When Zn_5 cluster on Si(111):H with each top-layer Si atom bonded to one H (best structure from the search, no reaction with the substrate) is calculated with rev-vdW-DF2 (remark: the same calculation in r2SCAN+rVV10 missed its lab check), the binding energy per atom against isolated adatoms (positive if bound) is 0.15 eV, the energy to detach one atom as an isolated adatom is 0.16 eV, the energy per atom relative to the bulk metal is 0.85 eV, the binding energy per atom against free atoms (positive if bound) is 0.25 eV and the energy to split into adsorbed clusters of 3 and 2 atoms is 0.40 eV.
When Pt_5 cluster adsorbed on Ru(0001) (best structure from the search, no reaction with the substrate) is calculated with r2SCAN+rVV10 (remark: this method missed its lab check; a larger cell may hold a lower, longer shape), the binding energy per atom against isolated adatoms (positive if bound) is 0.35 eV, the energy to detach one atom as an isolated adatom is 0.62 eV, the energy per atom relative to the bulk metal is 0.18 eV, the binding energy per atom against free atoms (positive if bound) is 5.93 eV and the energy to split into adsorbed clusters of 3 and 2 atoms is 0.64 eV.
We ran r2SCAN+rVV10 on a 3-atom Co cluster on bare NiAl(110) (lowest form found, unreacted with the surface) (remark: this method missed its lab check) and found that its binding energy per atom against isolated adatoms (positive if bound) is 0.11 eV, its energy to detach one atom as an isolated adatom is 0.27 eV and its binding energy per atom against free atoms (positive if bound) is 3.75 eV.
We ran HSE06+D3(BJ)//r2SCAN+rVV10 on an adsorbed Mo cluster of 2 atoms on alpha-cristobalite SiO$_2$ (101) having 4.9 Si-H sites per nm² (best structure from the search, no reaction with the substrate) (remark: the same calculation in r2SCAN+rVV10 missed its lab check; rests on an intact structure that is metastable against reacting with the surface) and found that its binding energy per atom against isolated adatoms (positive if bound) is 1.13 eV, its energy to detach one atom as an isolated adatom is 2.27 eV and its binding energy per atom against free atoms (positive if bound) is 1.51 eV.
When Cu4 cluster adsorbed on monolayer WSe$_2$ (best structure from the search, no reaction with the substrate) is calculated with r2SCAN+rVV10 (remark: this method missed its lab check), the binding energy per atom against isolated adatoms (positive if bound) is 0.92 eV, the energy per atom relative to the bulk metal is 1.90 eV, the binding energy per atom against free atoms (positive if bound) is 2.24 eV and the energy to split into adsorbed clusters of 2 and 2 atoms is 1.55 eV.
When a 2-atom Pt cluster on Ag(111) (lowest form found, unreacted with the surface) is calculated with RPBE (remark: the same calculation in r2SCAN+rVV10 missed its lab check), the binding energy per atom against isolated adatoms (positive if bound) is 0.27 eV, the energy to detach one atom as an isolated adatom is 0.54 eV, the energy per atom relative to the bulk metal is 1.37 eV and the binding energy per atom against free atoms (positive if bound) is 3.46 eV.
We ran r2SCAN+rVV10 on a 5-atom Ti cluster on bare MgO(100) (lowest form found, unreacted with the surface) (remark: this method missed its lab check) and found that its binding energy per atom against isolated adatoms (positive if bound) is 1.42 eV, its energy to detach one atom as an isolated adatom is 1.92 eV, its energy per atom relative to the bulk metal is 1.92 eV, its binding energy per atom against free atoms (positive if bound) is 2.95 eV and its energy to split into adsorbed clusters of 3 and 2 atoms is 3.01 eV.
When Mo2 cluster adsorbed on monolayer MoS$_2$ (best structure from the search, no reaction with the substrate) is calculated with HSE06+D3(BJ)//r2SCAN+rVV10 (remark: the same calculation in r2SCAN+rVV10 missed its lab check; rests on an intact structure that is metastable against reacting with the surface), the binding energy per atom against isolated adatoms (positive if bound) is 0.70 eV, the energy to detach one atom as an isolated adatom is 1.41 eV and the binding energy per atom against free atoms (positive if bound) is 2.17 eV.
When the clean GaN(10$\bar{1}$0) surface with an adsorbed Ir_3 cluster (best structure from the search, no reaction with the substrate) is calculated with GGA-PBEsol (remark: the same calculation in r2SCAN+rVV10 missed its lab check), the binding energy per atom against isolated adatoms (positive if bound) is 1.61 eV, the energy to detach one atom as an isolated adatom is 2.45 eV, the energy per atom relative to the bulk metal is 2.57 eV and the binding energy per atom against free atoms (positive if bound) is 5.81 eV.
We ran r2SCAN+rVV10 on the clean GaAs(110) surface with an adsorbed Ag_6 cluster (best structure from the search, no reaction with the substrate) (remark: this method missed its lab check; a larger cell may hold a lower, longer shape; the flat form isn't level) and found that its binding energy per atom against isolated adatoms (positive if bound) is 0.57 eV, its energy to detach one atom as an isolated adatom is 0.91 eV, its energy per atom relative to the bulk metal is 0.73 eV, its binding energy per atom against free atoms (positive if bound) is 2.44 eV, its energy to split into adsorbed clusters of 4 and 2 atoms is 0.35 eV and its energy to split into adsorbed clusters of 3 and 3 atoms is 0.76 eV.
We ran GGA-PBEsol on Au_5 cluster on TiN(111) with NH at 100% of the next-layer N sites (best structure from the search, no reaction with the substrate) (remark: the same calculation in r2SCAN+rVV10 missed its lab check; a larger cell may hold a lower, longer shape; an idealized termination) and found that its binding energy per atom against isolated adatoms (positive if bound) is 0.64 eV, its energy to detach one atom as an isolated adatom is 0.90 eV, its energy per atom relative to the bulk metal is 1.37 eV, its binding energy per atom against free atoms (positive if bound) is 2.36 eV and its energy to split into adsorbed clusters of 3 and 2 atoms is 0.95 eV.
We ran GGA-PBEsol on Ir_2 cluster adsorbed on Cu(100) (best structure from the search, no reaction with the substrate) (remark: the same calculation in r2SCAN+rVV10 missed its lab check) and found that its binding energy per atom against isolated adatoms (positive if bound) is 0.52 eV, its energy to detach one atom as an isolated adatom is 1.05 eV, its energy per atom relative to the bulk metal is 2.11 eV and its binding energy per atom against free atoms (positive if bound) is 6.27 eV.
We ran GGA-PBEsol on a 5-atom Au cluster on bare cubic TaN(100), distorted (lowest form found, unreacted with the surface) (remark: the same calculation in r2SCAN+rVV10 missed its lab check; the thin slab's layers came apart, and that gain counts as binding; a larger cell may hold a lower, longer shape; a soft, vacancy-free slab, unlike the real crystal) and found that its binding energy per atom against isolated adatoms (positive if bound) is 0.33 eV, its energy to detach one atom as an isolated adatom is 0.58 eV, its energy per atom relative to the bulk metal is 0.34 eV, its binding energy per atom against free atoms (positive if bound) is 3.40 eV and its energy to split into adsorbed clusters of 3 and 2 atoms is 0.64 eV.
When a 4-atom Co cluster on bare TaC(100) (lowest form found, unreacted with the surface) is calculated with r2SCAN+rVV10 (remark: this method missed its lab check), the binding energy per atom against isolated adatoms (positive if bound) is 0.92 eV, the energy to detach one atom as an isolated adatom is 1.39 eV, the binding energy per atom against free atoms (positive if bound) is 3.90 eV and the energy to split into adsorbed clusters of 2 and 2 atoms is 1.20 eV.
We ran rev-vdW-DF2 on the α-Al$_2$O$_3$(0001)-supported Sb_6 cluster (bare support) (best structure from the search, no reaction with the substrate) (remark: the same calculation in r2SCAN+rVV10 missed its lab check) and found that its binding energy per atom against isolated adatoms (positive if bound) is 1.45 eV, its energy to detach one atom as an isolated adatom is 1.91 eV, its binding energy per atom against free atoms (positive if bound) is 2.69 eV, its energy to split into adsorbed clusters of 4 and 2 atoms is 0.89 eV and its energy to split into adsorbed clusters of 3 and 3 atoms is 1.16 eV.
We ran rev-vdW-DF2 on a 6-atom Mo cluster on bare AlN(10-10) (lowest form found, unreacted with the surface) (remark: the same calculation in r2SCAN+rVV10 missed its lab check; a larger cell may hold a lower, longer shape; the program warned about an electronic state; the flat form isn't level) and found that its binding energy per atom against isolated adatoms (positive if bound) is 2.17 eV, its energy to detach one atom as an isolated adatom is 2.97 eV, its energy per atom relative to the bulk metal is 1.83 eV, its binding energy per atom against free atoms (positive if bound) is 4.93 eV, its energy to split into adsorbed clusters of 4 and 2 atoms is 2.95 eV and its energy to split into adsorbed clusters of 3 and 3 atoms is 3.05 eV.
When Mo_3/β-Si$_3$N$_4$(0001) (bare surface) (best structure from the search, no reaction with the substrate) is calculated with GGA-PBEsol (remark: the same calculation in r2SCAN+rVV10 missed its lab check; the surface is metastable, as it has a lower form), the binding energy per atom against isolated adatoms (positive if bound) is 0.20 eV, the energy per atom relative to the bulk metal is 0.91 eV and the binding energy per atom against free atoms (positive if bound) is 6.21 eV.
When the clean RuO$_2$(110) surface with an adsorbed Ir_4 cluster (best structure from the search, no reaction with the substrate) is calculated with RPBE (remark: the same calculation in r2SCAN+rVV10 missed its lab check; rests on an intact structure that is metastable against reacting with the surface; the slab's magnetism may be an artefact), the binding energy per atom against isolated adatoms (positive if bound) is 1.10 eV, the energy to detach one atom as an isolated adatom is 2.39 eV and the energy to split into adsorbed clusters of 2 and 2 atoms is 2.48 eV.
When a 6-atom nickel nucleus on the graphene surface (best structure from the search, no reaction with the substrate) is calculated with r2SCAN+rVV10 (remark: this method missed its lab check), the binding energy per atom against isolated adatoms (positive if bound) is 1.52 eV, the energy to detach one atom as an isolated adatom is 2.51 eV, the energy per atom relative to the bulk metal is 2.14 eV, the binding energy per atom against free atoms (positive if bound) is 2.71 eV, the energy to split into adsorbed clusters of 4 and 2 atoms is 2.63 eV and the energy to split into adsorbed clusters of 3 and 3 atoms is 2.74 eV.
When a 4-atom Rh cluster on bare WC(0001), ending in W (lowest form found, unreacted with the surface) is calculated with RPBE (remark: the same calculation in r2SCAN+rVV10 missed its lab check; a larger cell may hold a lower, longer shape), the binding energy per atom against isolated adatoms (positive if bound) is 0.17 eV, the energy to detach one atom as an isolated adatom is 0.26 eV, the energy per atom relative to the bulk metal is -0.52 eV, the binding energy per atom against free atoms (positive if bound) is 5.51 eV and the energy to split into adsorbed clusters of 2 and 2 atoms is 0.64 eV.
When the α-MoO$_3$(010)-supported Ir_5 cluster (bare support) (best structure from the search, no reaction with the substrate) is calculated with rev-vdW-DF2 (remark: the same calculation in r2SCAN+rVV10 missed its lab check), the binding energy per atom against isolated adatoms (positive if bound) is 0.76 eV, the energy per atom relative to the bulk metal is 2.41 eV, the binding energy per atom against free atoms (positive if bound) is 5.30 eV and the energy to split into adsorbed clusters of 3 and 2 atoms is 1.63 eV.
When Cu6 cluster adsorbed on monolayer WS$_2$ (best structure from the search, no reaction with the substrate) is calculated with HSE06+D3(BJ)//r2SCAN+rVV10 (remark: the same calculation in r2SCAN+rVV10 missed its lab check), the binding energy per atom against isolated adatoms (positive if bound) is 1.15 eV, the binding energy per atom against free atoms (positive if bound) is 2.24 eV and the energy to split into adsorbed clusters of 4 and 2 atoms is 2.36 eV.
We ran GGA-PBEsol on a 6-atom Sb cluster on Mo(110) (lowest form found, unreacted with the surface) (remark: the same calculation in r2SCAN+rVV10 missed its lab check) and found that its binding energy per atom against isolated adatoms (positive if bound) is -0.14 eV, its binding energy per atom against free atoms (positive if bound) is 4.89 eV, its energy to split into adsorbed clusters of 4 and 2 atoms is 0.09 eV and its energy to split into adsorbed clusters of 3 and 3 atoms is -0.18 eV.